DFT results

(0 0 1) Li₂MnCoAs₂ surface (P-4m2), 6.2 Å film
functional: DFT-PBE
remark: doubtful
surface energy: 0.33 J/m2

Pb2SSe (Pmn21), (100) surface, 4.3 Å film
functional: MACE-MPA-0 (machine-learned potential)
surface energy: 0.16 J/m2

(1 0 0) orthorhombic ZnGeN₂ surface (Pna2₁), 5.5 Å film
functional: DFT-PBE
surface energy: 1.35 J/m2

RhAuPb4 (I422), (100) surface, 7.1 Å film
functional: DFT (LDA)
surface energy: 0.72 J/m2

(11-20) Zn₃SeTe₂ surface (P3m1), 6.4 Å film
functional: PET-OMAD-S (machine-learned potential)
surface energy: 0.33 J/m2

(0 1 0) Ba₂LaTaO₆ surface (C2/m), 6.1 Å film
functional: SevenNet-0 (machine-learned potential)
surface energy: 0.81 J/m2

(11-20) HfTiN₂ surface (P-6m2), 9.1 Å film
functional: DFT-PBEsol
surface energy: 2.92 J/m2

(11-20) NaSnP surface (P6₃mc), 9.8 Å film
functional: PET-OMat-S (machine-learned potential)
surface energy: 0.54 J/m2